Task: estimate the r²SCAN result for the (11-20) facet of hexagonal GaZn₂Rh (P6₃/mmc) (10.4 Å thick).
Answer: surface energy 1.26 J/m²

Q: What does rVV10 give for the (100) facet of tetragonal InNi₂Np₂ (P4/mbm) (10.5 Å thick) (remark: not the ground state; doubtful: it includes the strain energy of another functional's geometry)?
A: The surface energy is 1.52 J/m².

Q: What does LDA give for the (100) facet of orthorhombic In₅P₂AsSb₂ (Imm2) (8.7 Å thick) (remark: doubtful: it includes the strain energy of another functional's geometry)?
A: The surface energy is 0.59 J/m².

Task: estimate the GGA-PBEsol result for the (001) surface of FeZn2 (I41/amd) (10.9 Å film).
Answer: surface energy 2.00 J/m²

Task: estimate the GGA-PBEsol result for the (11-20) facet of trigonal IrLiCs₂Br₆ (P-3m1) (7.4 Å thick).
Answer: surface energy 0.14 J/m²

Q: What does r²SCAN give for the (11-20) facet of rhombohedral Au₂InSb (R-3m) (8.3 Å thick)?
A: The surface energy is 0.55 J/m².

Task: estimate the r²SCAN result for the (100) facet of tetragonal Cu₂Mg₂Ca (I4/mmm) (6.2 Å thick).
Answer: surface energy 0.88 J/m²

Task: estimate the SevenNet-l3i5 (machine-learned potential) result for the (100) surface of BaMgAg (P4/nmm) (9.4 Å film).
Answer: surface energy 0.34 J/m²

Q: What does HSE12s give for the (11-20) facet of rhombohedral AlZn₂Ba (R-3m) (8.8 Å thick) (remark: doubtful: it includes the strain energy of another functional's geometry)?
A: The surface energy is 0.62 J/m².

Q: What does SevenNet-0 (machine-learned potential) give for the (101) facet of tetragonal La₂Ca₄As₃O₂ (I4/mmm) (4.4 Å thick)?
A: The surface energy is 0.56 J/m².

Task: estimate the GGA-PBEsol result for the (100) surface of W2IrRh (I4/mmm) (9.7 Å film).
Answer: surface energy 3.66 J/m²

Q: What does GGA-PBEsol give for the (010) facet of orthorhombic NiVSi (Pnma) (7.0 Å thick)?
A: The surface energy is 2.93 J/m².

Task: estimate the LDA result for the (110) facet of tetragonal NbY₄N₅ (I4) (10.6 Å thick) (remark: doubtful: it includes the strain energy of another functional's geometry).
Answer: surface energy 2.13 J/m²

Task: estimate the HISS result for the (010) facet of monoclinic Al₃In₂P₄Sb (Cm) (4.1 Å thick) (remark: doubtful: it includes the strain energy of another functional's geometry).
Answer: surface energy 0.63 J/m²

Task: estimate the LDA result for the (100) surface of K2CaSn2S4 (C2/m) (19.5 Å film) (remark: doubtful: it includes the strain energy of another functional's geometry).
Answer: surface energy 0.34 J/m²

Q: What does GGA-PBEsol give for the (110) facet of Heusler AlAu₂Sc (11.5 Å thick)?
A: The surface energy is 1.28 J/m².

Q: What does PET-OMat-S (machine-learned potential) give for the (110) facet of cubic FeMnAs (F-43m) (5.7 Å thick)?
A: The surface energy is 1.52 J/m².

Task: estimate the HSE06 result for the (010) facet of orthorhombic Pd₂Sr₃As₃ (Cmcm) (11.2 Å thick) (remark: doubtful: it includes the strain energy of another functional's geometry).
Answer: surface energy 0.68 J/m²

Task: estimate the PET-OMat-S (machine-learned potential) result for the (010) facet of monoclinic CuLa₆Se₅ (C2/m) (12.7 Å thick).
Answer: surface energy 0.77 J/m²

Task: estimate the r²SCAN result for the (11-20) facet of trigonal Au₂Ca₂AsSb (P3m1) (4.5 Å thick) (remark: doubtful: it includes the strain energy of another functional's geometry).
Answer: surface energy 0.76 J/m²

Q: What does MS-PBEl give for the (100) surface of Hf2Ni2Au (P4/mbm) (3.5 Å film) (remark: doubtful: it includes the strain energy of another functional's geometry)?
A: The surface energy is 2.06 J/m².

Q: What does vdW-DF-C09 give for the (11-20) facet of rhombohedral InRh₂Ba (R-3m) (9.2 Å thick) (remark: doubtful: it includes the strain energy of another functional's geometry)?
A: The surface energy is 1.28 J/m².

Task: estimate the r2SCAN+SOC result for the (100) facet of monoclinic Ti₃Zr₂Ge₄ (P2₁/c) (13.0 Å thick) (remark: doubtful: it includes the strain energy of another functional's geometry).
Answer: surface energy 1.75 J/m²

Task: estimate the mBEEF result for the (001) facet of orthorhombic In₂ZnSc (Cmcm) (12.4 Å thick) (remark: doubtful: it includes the strain energy of another functional's geometry).
Answer: surface energy 0.84 J/m²

Task: estimate the WC result for the (010) facet of orthorhombic Hf₂O (Pnnm) (8.5 Å thick) (remark: doubtful: it includes the strain energy of another functional's geometry).
Answer: surface energy 2.73 J/m²

Q: What does PET-OMAD-S (machine-learned potential) give for the (10-10) facet of hexagonal BiNaK₂ (P6₃/mmc) (9.8 Å thick)?
A: The surface energy is 0.41 J/m².

Q: What does r²SCAN give for the (010) facet of monoclinic Hf₂S₃ (C2/m) (10.6 Å thick)?
A: The surface energy is 0.78 J/m².

Task: estimate the rMS-RPBEl result for the (11-20) surface of RbNaTeBr6 (P312) (14.7 Å film) (remark: doubtful: it includes the strain energy of another functional's geometry).
Answer: surface energy 0.18 J/m²

Task: estimate the HSE06 result for the (100) facet of tetragonal Au₂Pd₅V (I4/mmm) (9.8 Å thick) (remark: doubtful: it includes the strain energy of another functional's geometry).
Answer: surface energy 0.98 J/m²

Task: estimate the r²SCAN result for the (11-20) facet of trigonal SnSi₃C₂Ge₂ (P3m1) (9.0 Å thick).
Answer: surface energy 0.81 J/m²

Task: estimate the HSE06 result for the (001) surface of CsAuSe3 (C2/c) (10.6 Å film).
Answer: surface energy 0.07 J/m²

Q: What does HSE06 give for the (100) facet of tetragonal Zr₄NS (I4₁md) (7.9 Å thick) (remark: doubtful: it includes the strain energy of another functional's geometry)?
A: The surface energy is 1.65 J/m².